- BiMg4CaSrSb3 [P3m1]: DFT-r2SCAN computed band gap 1.24 eV
- GaInP2 [Pmc2_1]: r2SCAN+rVV10 volume 22.7 Å³ per atom
- LuHf3NiRh3Bi4 [R3m]: r2SCAN+rVV10 volume 21.4 Å³ per atom
- Na5Ca4As4O16F [I-4]: DFT-HSE06 computed least direct gap 5.72 eV
- MnSi6C5N2 [I-4m2]: DFT-r2SCAN largest atomic moment 3.66 μB, magnetisation 0.00 T, lead of parallel spins over the best other order -483.5 meV per magnetic atom
- Ti5Hf5CoCa4SbO28 [P1]: DFT-HSE06 computed band gap 4.33 eV
- Sc6Fe16Ga7Ge [Fm-3m]: DFT-r2SCAN bulk modulus 115 GPa
- Pb2MoO4 [P-4]: DFT-r2SCAN shear modulus 33 GPa, Young's modulus 83 GPa